Computed values

When the reaction [C2H3O2]* + Ru(EtCp)2 → EtCp* + [C2H3O2]Ru(EtCp)* (Ru(EtCp)2 = bis(ethylcyclopentadienyl)ruthenium) at a full inhibitor layer of acetic acid (bound by AcOH + OH* → C2H3O2* + H2O; 5.7 per nm²), less one molecule per cell, on Co native oxide surface model: wurtzite CoO(0001), 5.7 OH/nm², all bridging (1.40 nm² cell, gas at 10 Pa) is calculated with transition-state theory on rev-vdW-DF2//r²SCAN+rVV10 (remark: not checked against measurements; from a constrained structure, not a true saddle; the final products' energy is unknown; this method nearly closes the oxide's gap; with estimated vibrations), the common logarithm of the net per-site reaction rate in s⁻¹ at 150 °C, competition from other reactions ignored is -51.1, the common logarithm of the net per-site reaction rate in s⁻¹ at 250 °C, competition from other reactions ignored is -41.6 and the common logarithm of the net per-site reaction rate in s⁻¹ at 350 °C, competition from other reactions ignored is -35.2.

We ran optB88-vdW//rev-vdW-DF2 on the surface reaction NH3(ads) + I(ads) → NH2(ads) + HI(ads) on Mo/N-terminated β-Mo2N(001) (remark: the same calculation in rev-vdW-DF2 missed its lab check; the program warned about an electronic state) and found that its reaction barrier referenced to the separately adsorbed reactants is 2.37 eV.